Simulation summary

With PET-OMAD-S (machine-learned potential), we obtain for Hg4Se3S (P-43m) an enthalpy of mixing ΔH_mix from the F-43m end members HgS and HgSe of 3.173 meV/atom.